Calculated properties

* Hf2AuN [P63/mmc], In substituting for Au, 1 in 8: HSEsol density of states within about 0.4 eV of the Fermi energy 0.291 states/eV per atom
* GaAl4Sb5 [I-4m2]: PET-MAD-S 1.6 (machine-learned potential) E<sub>f</sub> -0.26 eV/atom